First-principles data

Compound, Space group, System, Method, Remark, Result
Sr3GeO5, No. 130, Ge_i defect, r2SCAN with HSE06 band edges, further charges may be stable, transition level above valence band (+4/+2) 1.37 eV; transition level below conduction band (+4/+2) 3.25 eV; transition level above valence band (+2/0) 2.76 eV; transition level below conduction band (+2/0) 1.87 eV; transition level above valence band (0/-1) 3.92 eV; transition level below conduction band (0/-1) 0.70 eV
cubic Hf3N4, I-43d, interstitial Hf, r2SCAN with HSE06 band edges, further charges may be stable, transition level above valence band (+4/+2) 0.89 eV; transition level below conduction band (+4/+2) 1.06 eV; transition level above valence band (+2/+1) 1.79 eV; transition level below conduction band (+2/+1) 0.15 eV
SnZnAg2S4, No. 82, "Sr_Ag defect, Wyckoff site 2c, atomic coordinates 0, 0.5, 0.25", r2SCAN with HSE06 band edges, -, transition level above valence band (+1/0) 1.61 eV; transition level below conduction band (+1/0) 0.03 eV
Nb2Ba4O9, No. 176, "Cl_O defect, site multiplicity 12, Wyckoff letter i, coordinates 0.11, 0.36, 0.61", DD-RSH-CAM, -, transition level above valence band (+1/0) 4.79 eV; transition level below conduction band (+1/0) 1.95 eV; transition level above valence band (0/-1) 5.34 eV; transition level below conduction band (0/-1) 1.40 eV
La3Cu3Sb4, I-43d, Cu vacancy, HSE06, -, transition level above valence band (0/-1) 0.02 eV; transition level below conduction band (0/-1) 0.51 eV
Sb2TeSe2, No. 166, V_Se defect, r2SCAN+rVV10 with HSE06 band edges, further charges may be stable, transition level above valence band (+2/0) 0.43 eV; transition level below conduction band (+2/0) 0.30 eV
ordered Mg0.2Cd0.8S, No. 82, V_Mg defect, r2SCAN+rVV10 with HSE06 band edges, -, transition level above valence band (+2/0) 0.73 eV; transition level below conduction band (+2/0) 1.86 eV; transition level above valence band (-1/-2) 1.40 eV; transition level below conduction band (-1/-2) 1.19 eV
Ca3SiO, No. 74, O_Si defect, r2SCAN with HSE06 band edges, further charges may be stable, transition level above valence band (+1/0) 0.33 eV; transition level below conduction band (+1/0) 0.26 eV